Formula & Symmetry & System & Functional & Remark & Maximum zone-center phonon frequency (no LO-TO splitting) [cm^-1] \\
\hline
Ga2TeSe & P-3m1 & +0.75% uniaxial strain along [1-100] & PBE+D3(BJ) & without LO-TO splitting & 293 \\